With HSE06 on r2SCAN+rVV10 geometries, we obtain for a free-standing (100) film of 6 cation layers cut from antipolar orthorhombic (Pbca) HfO2 (indexed on a 10.0 × 5.2 × 5.0 Å cell, 1×2 cell, bare) (remark: not checked against measurements) a specific surface energy (mean of both faces) of 1.92 J/m2, a total energy relative to the bulk m-phase (P21/c) of 584.0 meV per cation, a relative energy of the parent bulk polymorph, referenced to bulk monoclinic P21/c of 57.8 meV per cation and an abs. face-to-face vacuum-level offset of 0.01 eV. With one-shot HSE06 on r2SCAN+rVV10 orbitals and geometries, we obtain for a free-standing Hf₀.₅Zr₀.₅O₂ slab (parent phase: tetragonal P42/nmc, orientation: (101), cation layers: 5) (indices for lattice parameters 3.6, 3.6 and 5.2 Å, cation planes alternately Hf and Zr, ε_biaxial = +3%, pristine surfaces) (remark: not checked against measurements; it may have no barrier to the lower form; only metastable) a specific surface energy (mean of both faces, relative to the equally strained crystal) of 1.27 J/m2 and a formation energy from unstrained monoclinic (P21/c) bulk of 540.7 meV per cation. With r2SCAN on r2SCAN+rVV10 geometries, we obtain for a free-standing ZrO₂ slab (parent phase: tetragonal P42/nmc, orientation: (001), cation layers: 6) (indices defined for lattice constants 3.6, 3.6, 5.2 Å, nothing adsorbed) (remark: not checked against measurements) a specific surface energy (mean of both faces) of 1.39 J/m2, a total energy relative to the bulk m-phase (P21/c) of 452.0 meV per cation, a relative energy of the parent bulk polymorph, referenced to bulk monoclinic P21/c of 79.8 meV per cation and an abs. face-to-face vacuum-level offset of 0.00 eV.